compound  space group  theory  magnetization M [μB/atom]
Ni₃PtCo₂Fe₂  No. 99  DFT (PBEsol)  1.40